Formula & Case & Method & Remark & Energy of mixing from SnReS4 and SnWS4 as such sheets [meV/atom] \\
\hline
Sn2ReWS8 & sheet & PBE & doubtful & -2.198 \\